Simulation summary

Crystal, Case, Theory, Remark, Result
MoO2Br adsorbed on the Mo (111) facet, -, optB88-vdW//rev-vdW-DF2, the same calculation in rev-vdW-DF2 missed its lab check, "adsorption energy E_ads (negative = bound) -6.91 eV; formation energy ΔE_f with respect to solid molybdenum and gaseous HBr, H2O and H2 -5.51 eV"
otherwise H-terminated Si(110), "reaction SiH2Cl2(g) → SiH2Cl* + Cl* (dissociative adsorption) at two bonded surface atoms (bare Si and bare Si), surface cell area 1.25 nm²", RPBE//r²SCAN+rVV10, r2SCAN+rVV10 missed its lab check on barriers, forward reaction barrier from the adsorbed state 0.11 eV; transition-state energy relative to the separated reactants 0.33 eV; reverse barrier 1.66 eV; overall energy barrier (largest rise from any state to a later one) 0.33 eV